AlAu4Mg2Sr [R-3m] by MACE-MPA-0 (machine-learned potential) => lowest optical phonon frequency at Γ (imaginary shown as negative) 43.04 cm-1
V2MgO6 [C2/c], substitutional indium on the magnesium site (In_Mg), 1 in 4 by LC-ωPBE (remark: doubtful: the k-mesh, or the interpolation on it, may be too coarse) => calculated E_LUMO − E_HOMO 2.356 eV
HfV2Ga4 [I4/mmm], (101) surface, 16.0 Å film by r2SCAN+D3(BJ)-ATM+SOC (remark: doubtful: it includes the strain energy of another functional's geometry) => E_surf 1.9 J m-2
Ta2WMoC4 [P3m1], neutral C vacancy (next to 3 Mo and 3 Ta), 32-atom cell by DFT (r2SCAN) => average outward breathing displacement of the defect's nearest neighbours 0.042 Å, maximum host-atom displacement 0.052 Å
ZnFe2MnN [P4/mmm], neutral manganese-on-zinc antisite (Mn_Zn), 30-atom cell by DFT (r2SCAN) => mean density of states in a window of roughly ±0.4 eV centred on EF 0.520 states/eV per atom, spin polarization near the Fermi level -60.96 %, total spin magnetic moment of the cell 53.42 μB, maximum local spin moment 3.789 μB
CdCN2(11-20) surface [R-3m], 15.9 Å film by DFT (r2SCAN) => ionization energy 5.1 eV
Cu6Pt(101) surface [I4/mmm], 8.0 Å film by hybrid DFT (HSE06) (remark: doubtful: it includes the strain energy of another functional's geometry) => E_surf 1.6 J m-2
Mo2Rh12SnGe [I4/mmm] by PET-MAD-S 1.6 (machine-learned potential) => V/N 14 A^3/atom
Rh12Nb3Hf [Im-3m] by DFT (r2SCAN) => mean density of states in a window of roughly ±0.4 eV centred on EF 0.629 states/eV per atom, enthalpy of mixing ΔH_mix from the Pm-3m end members NbRh3 and HfRh3 -9.772 meV atom⁻¹
HfAg2S2Te [C2/m] by hybrid DFT (HSE06) => volumetric mass density 6.279 g/cm³, average nearest-neighbour interatomic distance 2.510 Å, unit cell dimension a 20.07 Å, cell length b 3.972 Å, c 7.793 Å, ∠(a, c) of the conventional cell 94.16 deg
Hf3Zr2S9Se [P3m1], P substituting for S (site 7 of 9), 1 in 27 by SCAN+rVV10 => total spin magnetic moment of the cell 0.998 μB, maximum local spin moment 0.268 μB
InRuO4, film, in (001) orientation,, about 8 Å thick (on the ordered crystal's own axes) by DFT (r2SCAN) (remark: not the ground state) => calculated band gap 0.4 eV
CrMnY4Mg2B2 [I4/mmm] by hybrid DFT (HSE06) => compression modulus 63 GPa
CaPtAl [Pbcm] by DFT-PBEsol => mean density of states in a window of roughly ±0.4 eV centred on EF 0.467 states/eV per atom, G_VRH 33.75 GPa, E_VRH 88.45 GPa, VRH Poisson's ratio 0.310, polycrystalline longitudinal sound velocity 4.150 km s⁻¹, polycrystalline shear wave velocity 2.177 km s⁻¹
Zr4HfC4N [I4/mmm] by DFT-PBEsol => compression modulus 246 GPa
Sc3Pt2Au [P4/mmm], Pd substituting for Pt, 1 in 8 by DFT (LDA) (remark: doubtful: it includes the strain energy of another functional's geometry) => substitution energy E_sub 0.6 eV